Calculated properties

Task: estimate the r2SCAN on HSE06 geometries result for Y on Hf's site next to a vacancy of O in monoclinic HfO2 (P21/c) (charge 0, spin 1/2, on the O site with 3 Hf at a mean 2.08 Å, about C1 symmetry, nucleus: Hf with 6 O at 2.03 to 2.22 Å, with the most spin) (remark: hardly checked against measurements for such a metal; the orbital term is left out, and may be large; the isotropic part lacks core polarization).
Answer: isotropic component of the ¹⁷⁷Hf hyperfine tensor 179 MHz and axial hyperfine constant b of hafnium-177 with A∥ = a + 2b 13.6 MHz